DFT results

Task: estimate the r2SCAN+rVV10 result for a loss peak (mostly the O-H stretch of weakly hydrogen-bonded OH bonded to Si; the higher in wavenumber of 2 such) in the infrared difference spectrum (after less before, reacting groups only, field normal to the surface, 20 cm-1 line width) of the step O-H* + Hf(MeCp)2Me(OMe) → O-Hf(MeCp)Me(OMe)* + MeCpH on (101)-oriented alpha-cristobalite SiO2 with 4.9 Q3 Si-OH surface sites per nm² (1.6 nm² cell) (remark: such values missed their lab check in r2SCAN+rVV10; the product may have lower forms).
Answer: harmonic vibrational wavenumber ν̃ 3773 cm-1

Task: estimate the r2SCAN+rVV10 result for a gain peak (mostly the O-H stretch of OH bonded to two Hf; the lower in wavenumber of 2 such) in the infrared difference spectrum (after less before, reacting groups only, field normal to the surface, 20 cm-1 line width) of the step O-HfCl3* + H2O → O-HfCl2(OH)* + HCl (earlier: HfCl4 binds at O-H and loses Cl as HCl) on amorphous HfO2 surface model (OH coverage = 6.7 nm⁻²) (1.2 nm² cell) (remark: such values missed their lab check in r2SCAN+rVV10; one small patch, and a learned potential made the glass; the product may have lower forms).
Answer: harmonic vibrational wavenumber ν̃ 3711 cm-1

Task: estimate the r2SCAN+rVV10 result for the band of the symmetric C-H stretch of CH3 bonded to N (2 modes per cell) at the reacting site after the step Si-H* + Mo(NtBu)2(NMe2)2 → Si-Mo(NtBu)2(NMe2)* + HNMe2 on Si(100)-(2×1), with one H on each dimer atom (1.2 nm² cell) (remark: the product may have lower forms).
Answer: intensity-weighted average harmonic wavenumber 2955 cm-1, anharmonic frequency (Morse estimate) 2823 cm-1 and harmonic wavenumber with deuterium substituted for hydrogen 2124 cm-1

Q: What does rev-vdW-DF2 give for the band of the wag of CH2 bonded to two C (mixed with the bend of CH bonded to two C and Ru; C-C stretch of CH bonded to two C and Ru; one mode per cell) at the reacting site after the step N-H* + Ru(EtCp)(dmpd) → N-Ru(EtCp)* + Hdmpd (dmpd = 2,4-dimethylpentadienyl) on (0001)-oriented β-Si3N4 with 6.0 NH2 and 6.0 NH surface species per nm² (1.5 nm² cell) (remark: such values missed their lab check in r2SCAN+rVV10; the product may have lower forms)?
A: The harmonic vibrational wavenumber ν̃ is 1298 cm-1.

Task: estimate the rev-vdW-DF2 result for the band of the wag of CH2 bonded to C and N (mixed with the umbrella of CH3 bonded to C; 2 modes per cell) at the reacting site before the step O-H* + O-SiH2(NEt2)* → (O)2SiH2* + HNEt2 (earlier: SiH2(NEt2)2 binds at O-H and loses NEt2 as HNEt2) on amorphous InGaZnO4 with 6.9 OH per nm² (1.2 nm² cell) (remark: such values missed their lab check in r2SCAN+rVV10; one small patch, and a learned potential made the glass).
Answer: intensity-weighted average harmonic wavenumber 1358 cm-1